Simulation summary

Ti<sub>4</sub>CN<sub>3</sub> (space group No. 65) by TPSS -> calculated band gap 0.00 eV